Simulation summary

formula & space group & system & method & remark & result \\
\hline
trigonal Ag₄Ge₂Zr₃ & P31m, trigonal & Va_Ag× (9-fold site), calculated in a cell of 27 atoms & WC & - & DOS near EF (about ±0.4 eV) 0.491 states/eV per atom \\
marcasite FeTe2 & Pnnm & neutral Te interstitial, 24-atom cell & r²SCAN & - & DOS near EF (about ±0.4 eV) 0.487 states/eV per atom; electron spin polarization in an energy window around EF 15.76 %; net spin magnetisation per cell 4.544 Bohr magnetons; largest local magnetic moment (spin contribution) 1.633 Bohr magnetons \\
S₂SeSnTeTi & - & 2D sheet & PW91 & - & DOS near EF (about ±0.4 eV) 0.328 states/eV per atom \\
trigonal MoSSe₃Ta & P3m1, trigonal & (0001) biaxial strain, ε∥ = +1% & r²SCAN & doubtful & DOS near EF (about ±0.4 eV) 0.358 states/eV per atom \\
tetragonal Cr₂N₂NbW & P4/nmm, tetragonal & - & PBE & - & DOS near EF (about ±0.4 eV) 0.445 states/eV per atom; G_VRH 134.4 GPa; modulus of elasticity (Hill average) 350.9 GPa; elastic stiffness constant C11 549.3 GPa; elastic stiffness constant C12 265.4 GPa; elastic stiffness constant C13 146.5 GPa \\
rhombohedral Al₅In₄Ni₆ & R3, rhombohedral & - & LDA & - & DOS near EF (about ±0.4 eV) 0.316 states/eV per atom \\
cubic Li₃Te₃Tl & Pm3̄m, cubic & - & PBE & - & DOS near EF (about ±0.4 eV) 0.397 states/eV per atom \\
δ-TiH2 & Fm-3m & - & PBE & - & DOS near EF (about ±0.4 eV) 0.472 states/eV per atom \\
tetragonal AsCdPd₅ & P4/mmm, tetragonal & Pb_As, 1-in-4 replacement & r²SCAN & doubtful & DOS near EF (about ±0.4 eV) 0.381 states/eV per atom \\
Ni4GeSi3 & Pmm2 & - & WC & - & DOS near EF (about ±0.4 eV) 0.302 states/eV per atom \\
C15 ZrV2 & Fd-3m & Ta substituting for V, 1 in 16 & PBE & doubtful & DOS near EF (about ±0.4 eV) 1.798 states/eV per atom \\
rhombohedral CSiSn₂ & R3m, rhombohedral & Liᵢ×, calculated in a cell of 28 atoms & PBE & - & DOS near EF (about ±0.4 eV) 0.257 states/eV per atom \\